Calculated properties

1. Au1 Ca2 Ga1 (#11): r²SCAN mean Ca Bader volume 15.7 Å³, mean Au Bader volume 38.3 Å³, mean Ga Bader volume 34.0 Å³